Calculated properties

clean GaP(001)-2×4 with mixed dimers, neutral Zn atom on Ga's site, 2.36 nm² cell
functional: rev-vdW-DF2//r2SCAN+rVV10
remark: r2SCAN+rVV10 missed its lab check
segregation energy, 6th atomic layer → first (top) atomic layer (negative = favourable): 0.14 eV
segregation energy from the sixth atomic layer to the second atomic layer (a fourfold site next to one cation) (negative if favourable): -0.04 eV
segregation energy from the sixth atomic layer to the second atomic layer (a fourfold site next to two cations) (negative if favourable): -0.03 eV
segregation energy from the sixth atomic layer to the second atomic layer (a threefold site next to one cation) (negative if favourable): -0.27 eV
segregation energy from the sixth to the fourth atomic layer, negative if favourable: -0.18 eV

H-terminated Si(110), neutral Sb atom on Si's site, 1.25 nm² surface cell
functional: r2SCAN+rVV10
remark: this method missed its lab check
segregation energy from the sixth atomic layer to the top atomic layer (negative if favourable): 0.49 eV
segregation energy from the sixth atomic layer to the second atomic layer (negative if favourable): 0.09 eV
segregation energy from the sixth atomic layer to the third atomic layer (negative if favourable): 0.02 eV
segregation energy from the sixth atomic layer to the fourth atomic layer (negative if favourable): -0.01 eV
segregation energy from the sixth atomic layer to the top atomic layer, with that site's H gone to the gas as ½ H2 (negative if favourable): -1.17 eV

H-terminated Ge(110), neutral As atom on Ge's site, surface cell area 1.36 nm²
functional: r2SCAN+rVV10
remark: this method missed its lab check
segregation energy, 6th atomic layer → first (top) atomic layer (negative = favourable): 0.23 eV
segregation energy from the 6th to the 2nd atomic layer, negative if favorable: 0.09 eV
6th-to-3rd-layer segregation energy, negative when segregation is favoured: 0.03 eV
segregation energy from the sixth to the fourth atomic layer, negative if favourable: 0.00 eV
segregation energy from the sixth atomic layer to the top atomic layer, with that site's H gone to the gas as ½ H2 (negative if favourable): -1.24 eV

clean (10-10) surface of AlN, neutral Be atom on Al's site, surface cell area 1.23 nm²
functional: r2SCAN+rVV10
remark: this method missed its lab check; a carrier lies partly on the slab's underside; may include the trapping of the dopant's carrier
segregation energy, 6th atomic layer → first (top) atomic layer (negative = favourable): -2.17 eV
6th-to-3rd-layer segregation energy, negative when segregation is favoured: -0.60 eV

clean (10-10) surface of AlN, neutral Si atom on Al's site, surface cell area 1.23 nm²
functional: rev-vdW-DF2//r2SCAN+rVV10
remark: r2SCAN+rVV10 missed its lab check
segregation energy, 6th atomic layer → first (top) atomic layer (negative = favourable): -0.88 eV
segregation energy from the 6th to the 2nd atomic layer, negative if favorable: -1.18 eV
6th-to-3rd-layer segregation energy, negative when segregation is favoured: -0.38 eV
segregation energy from the sixth to the fourth atomic layer, negative if favourable: -0.39 eV

pristine GaN(10-10) surface with +3.0% strain applied in the surface plane, neutral Al atom on Ga's site, surface cell area 1.40 nm²
functional: r2SCAN+rVV10
remark: this method missed its lab check
segregation energy, 6th atomic layer → first (top) atomic layer (negative = favourable): 0.33 eV
segregation energy from the 6th to the 2nd atomic layer, negative if favorable: -0.11 eV
6th-to-3rd-layer segregation energy, negative when segregation is favoured: 0.07 eV
segregation energy from the sixth to the fourth atomic layer, negative if favourable: 0.00 eV

clean (10-10) surface of GaN, neutral C atom on N's site, surface cell area 1.32 nm²
functional: RPBE//r2SCAN+rVV10
remark: r2SCAN+rVV10 missed its lab check
segregation energy, 6th atomic layer → first (top) atomic layer (negative = favourable): -0.54 eV
segregation energy from the 6th to the 2nd atomic layer, negative if favorable: -0.55 eV
6th-to-3rd-layer segregation energy, negative when segregation is favoured: -0.24 eV
segregation energy from the sixth to the fourth atomic layer, negative if favourable: -0.17 eV

clean GaN(10-10), strained by −3.0% in its plane, neutral O atom on N's site, 1.24 nm² cell
functional: HSE06-D3(BJ)//r2SCAN+rVV10
remark: r2SCAN+rVV10 missed its lab check; the reference has a trapped carrier, so it depends on that one's depth
segregation energy, 6th atomic layer → first (top) atomic layer (negative = favourable): -2.06 eV
segregation energy from the sixth to the fourth atomic layer, negative if favourable: -0.24 eV

clean (10-10) surface of AlN, neutral Sc atom on Al's site, surface cell area 1.23 nm²
functional: rev-vdW-DF2//r2SCAN+rVV10
remark: r2SCAN+rVV10 missed its lab check
segregation energy, 6th atomic layer → first (top) atomic layer (negative = favourable): -1.10 eV
segregation energy from the 6th to the 2nd atomic layer, negative if favorable: -0.13 eV
6th-to-3rd-layer segregation energy, negative when segregation is favoured: -0.19 eV
segregation energy from the sixth to the fourth atomic layer, negative if favourable: 0.00 eV

clean (10-10) surface of InN, neutral Ga atom on In's site, surface cell area 1.61 nm²
functional: RPBE//r2SCAN+rVV10
remark: r2SCAN+rVV10 missed its lab check
segregation energy, 6th atomic layer → first (top) atomic layer (negative = favourable): -0.24 eV
segregation energy from the 6th to the 2nd atomic layer, negative if favorable: -0.18 eV
6th-to-3rd-layer segregation energy, negative when segregation is favoured: -0.01 eV
segregation energy from the sixth to the fourth atomic layer, negative if favourable: -0.02 eV

Cl-terminated Ge(110), neutral Si atom on Ge's site, surface cell area 1.36 nm²
functional: RPBE//r2SCAN+rVV10
remark: r2SCAN+rVV10 missed its lab check; includes the strain of a crowded layer
segregation energy, 6th atomic layer → first (top) atomic layer (negative = favourable): -0.40 eV
segregation energy from the 6th to the 2nd atomic layer, negative if favorable: -0.07 eV
6th-to-3rd-layer segregation energy, negative when segregation is favoured: 0.00 eV
segregation energy from the sixth to the fourth atomic layer, negative if favourable: 0.00 eV

H-terminated Si(110), neutral C atom on Si's site, surface cell area 1.25 nm²
functional: RPBE//r2SCAN+rVV10
remark: r2SCAN+rVV10 missed its lab check
segregation energy, 6th atomic layer → first (top) atomic layer (negative = favourable): -1.26 eV
segregation energy from the 6th to the 2nd atomic layer, negative if favorable: -0.40 eV
6th-to-3rd-layer segregation energy, negative when segregation is favoured: -0.09 eV
segregation energy from the sixth to the fourth atomic layer, negative if favourable: -0.04 eV

pristine GaN(10-10) surface with +3.0% strain applied in the surface plane, neutral Mg atom on Ga's site, surface cell area 1.40 nm²
functional: rev-vdW-DF2//r2SCAN+rVV10
remark: r2SCAN+rVV10 missed its lab check; a carrier lies partly on the slab's underside; its electronic state is in doubt; may include the trapping of the dopant's carrier
segregation energy, 6th atomic layer → first (top) atomic layer (negative = favourable): -0.71 eV
segregation energy from the 6th to the 2nd atomic layer, negative if favorable: 0.18 eV
6th-to-3rd-layer segregation energy, negative when segregation is favoured: -0.35 eV
segregation energy from the sixth to the fourth atomic layer, negative if favourable: 0.04 eV

H-covered Si(110), neutral As atom on Si's site, 1.25 nm² cell
functional: HSE06-D3(BJ)//r2SCAN+rVV10
remark: r2SCAN+rVV10 missed its lab check; its electronic state is in doubt
segregation energy, 6th atomic layer → first (top) atomic layer (negative = favourable): 0.43 eV
segregation energy from the 6th to the 2nd atomic layer, negative if favorable: 0.12 eV
6th-to-3rd-layer segregation energy, negative when segregation is favoured: 0.04 eV
segregation energy from the sixth to the fourth atomic layer, negative if favourable: 0.00 eV
segregation energy from the sixth atomic layer to the top atomic layer, with that site's H gone to the gas as ½ H2 (negative if favourable): -0.96 eV

clean (110) surface of AlAs, neutral C atom on As's site, surface cell area 1.36 nm²
functional: HSE06-D3(BJ)//r2SCAN+rVV10
remark: r2SCAN+rVV10 missed its lab check; its electronic state is in doubt; may include the trapping of the dopant's carrier
segregation energy, 6th atomic layer → first (top) atomic layer (negative = favourable): -0.31 eV
segregation energy from the 6th to the 2nd atomic layer, negative if favorable: -0.54 eV
6th-to-3rd-layer segregation energy, negative when segregation is favoured: -0.13 eV
segregation energy from the sixth to the fourth atomic layer, negative if favourable: -0.06 eV

clean (110) surface of GaAs, neutral Al atom on Ga's site, surface cell area 1.35 nm²
functional: HSE06-D3(BJ)//r2SCAN+rVV10
remark: r2SCAN+rVV10 missed its lab check
segregation energy, 6th atomic layer → first (top) atomic layer (negative = favourable): 0.22 eV
segregation energy from the 6th to the 2nd atomic layer, negative if favorable: -0.04 eV
6th-to-3rd-layer segregation energy, negative when segregation is favoured: 0.00 eV
segregation energy from the sixth to the fourth atomic layer, negative if favourable: 0.00 eV

clean GaN(10-10), neutral B atom on Ga's site, 1.32 nm² cell
functional: RPBE//r2SCAN+rVV10
remark: r2SCAN+rVV10 missed its lab check
segregation energy, 6th atomic layer → first (top) atomic layer (negative = favourable): -1.80 eV
segregation energy from the 6th to the 2nd atomic layer, negative if favorable: -0.59 eV
6th-to-3rd-layer segregation energy, negative when segregation is favoured: -0.12 eV
segregation energy from the sixth to the fourth atomic layer, negative if favourable: -0.08 eV

H-covered Ge(110), neutral Sb atom on Ge's site, 1.36 nm² cell
functional: RPBE//r2SCAN+rVV10
remark: r2SCAN+rVV10 missed its lab check
segregation energy, 6th atomic layer → first (top) atomic layer (negative = favourable): 0.05 eV
segregation energy from the 6th to the 2nd atomic layer, negative if favorable: 0.07 eV
6th-to-3rd-layer segregation energy, negative when segregation is favoured: 0.03 eV
segregation energy from the sixth to the fourth atomic layer, negative if favourable: 0.00 eV
segregation energy from the sixth atomic layer to the top atomic layer, with that site's H gone to the gas as ½ H2 (negative if favourable): -1.27 eV